First-principles data

transition-state theory on r2SCAN+rVV10 (no better than guessing on published processes) predicts that the initial uptake of WF6 after the inhibitor aniline (100 Pa; a layer with a one-molecule gap in each cell wherever it stays) on TiN(100) (bare) versus OH-terminated a-SiO2 at 4.1 per nm² (precursor at 10 Pa) (remark: this method missed its lab check on sticking probabilities; first steps on ideal surfaces, not a film's selectivity; one patch of a glass that a learned potential made; the slab has a lower form; this approach missed its lab check on selectivity; uptake on TiN(100) is rough) has a decades of uptake selectivity, TiN(100) over SiO2, at 250 °C of 4.5, a decades of uptake selectivity, TiN(100) over SiO2, at 400 °C of 3.9 and a decades of uptake selectivity, TiN(100) over SiO2, at 550 °C of 3.5.